First-principles data

Crystal & Space group & Theory & RI (long-wavelength limit) & Optical permittivity ε$_{opt}$ & Real part of the complex refractive index at 589 nm & Long-wavelength birefringence & Birefringence (λ = 589 nm) & Reciprocal dispersive power \\
\hline
triclinic Li$_2$MgW$_2$O$_8$ & P$\bar{1}$ & r²SCAN shifted to the HSE06 gap & 2.06 & 4.24 & 2.11 & 0.108 & 0.121 & 31 \\